| crystal | space group | case | functional | defect formation enthalpy ΔHf [eV] |
|---|---|---|---|---|
| NbMoN₂ | P6̄m2 | neutral Nb-site vacancy, 36-atom cell, μi = μi(pure element) | GGA-PBEsol | 0.66 |